DFT results

wurtzite-type AlN with magnesium substituted on 8.33% and tin on 8.33% of the cation sites, stress-free, one quasi-random Al40Mg4Sn4N48 cell, single domain by DFT (LDA) (remark: not checked against measurements) => second-order elastic constant C11 358 GPa, second-order elastic constant C12 136 GPa, second-order elastic constant C13 110 GPa, second-order elastic constant C33 327 GPa, second-order elastic constant C44 103 GPa
Pca2₁ HfO2 with Al on 12.5% and Nb on 12.5% of the cation sites, stress-free, one quasi-random Hf24Al4Nb4O64 cell, single domain, axis 1 the long one and 3 along the polarization as counted from fluorite by DFT (LDA) (remark: not checked against measurements) => second-order elastic constant C11 314 GPa, second-order elastic constant C22 379 GPa, second-order elastic constant C33 379 GPa, second-order elastic constant C23 126 GPa, second-order elastic constant C13 82 GPa, second-order elastic constant C12 116 GPa
wurtzite-type Al0.75Sc0.25N with magnesium substituted on 8.33% and silicon on 8.33% of the cation sites, stress-free, one quasi-random Al28Sc12Si4Mg4N48 cell, single domain by DFT (LDA) (remark: not checked against measurements) => second-order elastic constant C11 314 GPa, second-order elastic constant C12 152 GPa, second-order elastic constant C13 132 GPa, second-order elastic constant C33 220 GPa, second-order elastic constant C44 100 GPa
wz-AlN with a cation-site Gd concentration of 16.7%, (0001) film at 0% biaxial strain, one quasi-random Al40Gd8N48 cell, single domain by DFT (r2SCAN) (remark: not checked against measurements) => second-order elastic constant C11 312 GPa, second-order elastic constant C12 134 GPa, second-order elastic constant C13 113 GPa, second-order elastic constant C33 301 GPa, second-order elastic constant C44 92 GPa